DFT results

r²SCAN run on NbVIr2 (P4/mmm, no. 123) finished: mean atomic volume = 14.9 A^3/atom
r²SCAN run on Pd2Pt5Cu (I4/mmm, no. 139) finished: bare Drude plasma energy = 5.55 eV, smallest principal Drude plasma energy ħω_p = 4.84 eV, quasi-static Q_LSPR (−ε_1/ε_2) at 633 nm = 0.96, total solar absorptance of an opaque surface = 22 %, visible light transmission (VLT) through a 10 nm film = 19 %, width of the hyperbolic frequency range = 0.00 eV
r²SCAN run on Co3RhIr4 (Pmma, no. 51) finished: N(E_F) = 0.95 per eV per atom
r²SCAN run on Mg3RhSn (Cmcm) finished: 400–700 nm absorption cross section per volume of a sphere in water in the small-particle limit = 15 μm²/μm³, 700–1350 nm absorption cross section per volume of a sphere in water in the small-particle limit = 6.6 μm²/μm³
r²SCAN run on Tm2Au (Pnma, no. 62) finished: 400–700 nm absorption cross section per volume of a sphere in water in the small-particle limit = 21 μm²/μm³, 700–1350 nm absorption cross section per volume of a sphere in water in the small-particle limit = 5.9 μm²/μm³
r²SCAN run on LaPt2Al5 (Immm, no. 71) (remark: metallic, and in good metals electrons carry most of the heat) finished: Pugh ratio (K/G) = 1.79, compressional wave velocity = 5.05 km s⁻¹, S-wave velocity V_S = 2.86 km s⁻¹, average elastic wave velocity v_m = 3.18 km s⁻¹, Debye temp. = 357 K, κ_ph,min = 0.85 W m-1 K-1
r²SCAN run on SrPt3In2 (P6/mmm, no. 191) finished: principal EFG component V_zz at the Sr site = 1.12 ×10²¹ V/m², strontium electric field gradient (EFG) asymmetry parameter = 0.00, abs(C_Q) for Sr = 8.28 MHz, position of the highest-frequency peak in the strontium NQR spectrum = 1.38 MHz, principal EFG component V_zz at the In site = -13.8 ×10²¹ V/m², indium electric field gradient (EFG) asymmetry parameter = 0.00
r²SCAN run on RaB2C2 (I4/mcm) finished: principal EFG component V_zz at the Ra site = -55.5 ×10²¹ V/m², radium electric field gradient (EFG) asymmetry parameter = 0.00, principal EFG component V_zz at the B site = 2.71 ×10²¹ V/m², boron electric field gradient (EFG) asymmetry parameter = 0.12, abs(C_Q) for B = 2.66 MHz, position of the highest-frequency peak in the boron NQR spectrum = 1.33 MHz
r²SCAN run on Mg2CrGa3 (Cmcm, no. 63) finished: electron occupation of the 3d subshell per chromium atom = 5.2, E_F-referenced center of mass of the occupied Cr 3d partial DOS = -2.09 eV, electron occupation of the 4s subshell per gallium atom = 1.2, E_F-referenced center of mass of the occupied Ga 4s partial DOS = -6.61 eV, electron occupation of the 4p subshell per gallium atom = 2.7, E_F-referenced center of mass of the occupied Ga 4p partial DOS = -3.57 eV
r²SCAN run on Ir2HfAl (P4/mmm, no. 123) finished: 400–700 nm absorption cross section per volume of a sphere in water in the small-particle limit = 12 μm²/μm³, 700–1350 nm absorption cross section per volume of a sphere in water in the small-particle limit = 3.8 μm²/μm³
r2SCAN+rVV10 run on Ca2AtCl3 (C2/m) finished: electron occupation of the 6p subshell per astatine atom = 5.6, barycentre of the filled part of the At 6p band referenced to the valence band edge E_v = -1.08 eV, electron occupation of the 3p subshell per chlorine atom = 5.8, barycentre of the filled part of the Cl 3p band referenced to the valence band edge E_v = -3.08 eV
r²SCAN run on Ti5Co6Pd (Cmmm, no. 65) finished: ħω_p = 2.35 eV, v_F,rms = 2.35 ×10⁵ m/s, ρ_0λ product = 22.1 ×10⁻¹⁶ Ω m², plasma frequency along the direction where it is lowest = 1.83 eV, plasma frequency along the direction where it is highest = 2.75 eV, resistivity–mean free path product along the best axis = 16.4 ×10⁻¹⁶ Ω m²